At the r2SCAN level, a (11-20)-oriented CaCuP surface (No. 194) (6.0 Å slab) shows an ionization potential of 4.21 eV.

According to LDA, a (100)-oriented Na4ZrCO6 surface (No. 5) (14.0 Å slab) has an ionization potential of 4.62 eV.